DFT results

Formula & Space group & Functional & Remark & Formation energy [eV/atom] \\
\hline
Ni$_9$Mo$_2$Ti & #69 & r2SCAN+rVV10 & - & -0.18 \\
Na$_2$H$_2$SSe & #6 & r²SCAN & - & -0.76 \\
InTi$_3$Si$_2$ & #123 & vdW-DF3-opt1 & doubtful: it includes the strain energy of another functional's geometry & -0.42 \\
BiSb$_3$Se$_4$Te$_2$ & #8 & rVV10 & - & -0.24 \\
Ca$_2$C$_3$ & #58 & PBEsol+D3(BJ) & - & -0.14 \\
NbVCN & #166 & HSE06 & doubtful: it includes the strain energy of another functional's geometry & -0.81 \\
AgIn2 & Fm-3m & HSE06 & - & -0.04 \\
ordered MgHf$_{0.5}$Ti$_{0.5}$N$_2$ & #10 & RPA@r2SCAN & - & -1.49 \\
Ag2SnCl6 & R-3 & r²SCAN & - & -0.94 \\
Ni$_2$Co$_2$FeMn$_3$ & #21 & PBEsol & doubtful & -0.03 \\
ZrAg$_3$NaSe$_4$ & #215 & r2SCAN+D3(BJ)-ATM & doubtful: it includes the strain energy of another functional's geometry & -0.80 \\
Sn$_4$Ag & #139 & HSE06 & - & 0.14 \\
ordered Sc$_{0.5}$In$_{0.5}$N & #160 & vdW-DF-cx & - & -1.10 \\
Sc4Ta4Sn3Ge & I4mm & r²SCAN & - & -0.48 \\
CdRb$_2$GeS$_4$ & #82 & HSE06 & - & -0.95 \\
ordered Ba$_{0.5}$Ca$_{0.5}$F$_2$ & #141 & LDA & - & -4.41 \\
ordered TaWSe$_3$Te$_{0.5}$S$_{0.5}$ & #8 & BEEF-vdW & - & -0.60 \\
AlCdLiS$_3$ & #8 & SevenNet-0 (machine-learned potential) & - & -1.05 \\
HfNiRhIn & F-43m & PBEsol & - & -0.57 \\
Zr$_2$GeC & #160 & r2SCAN+SOC & - & -0.90 \\
TiTa$_3$N$_2$ & #156 & r²SCAN & - & -1.09 \\
CsSn4Bi3 & P4/mmm & PBEsol & - & -0.08 \\
Al$_3$In$_4$N$_7$ & #160 & optB86b-vdW & doubtful: it includes the strain energy of another functional's geometry & -0.58 \\
chalcopyrite lithium thioindate & - & LDA & - & -1.03 \\
TiRuHf$_2$O$_8$ & #65 & MACE-MPA-0 (machine-learned potential) & - & -2.84 \\
GaTaP & #129 & HSE06 & - & -0.53 \\
Y$_3$MgN & #47 & LDA & - & -0.88 \\
AlMo$_4$SiN$_2$ & #187 & rev-vdW-DF2 & doubtful: it includes the strain energy of another functional's geometry & -0.26 \\
PtTiSi & #186 & rev-vdW-DF2 & - & -0.92 \\
WSr$_2$CO$_6$ & #2 & PBEsol & - & -1.72 \\
Cr$_6$O & #162 & PBEsol & - & -0.14 \\
Nb$_4$C$_2$PS & #187 & SOGGA11 & - & -1.05 \\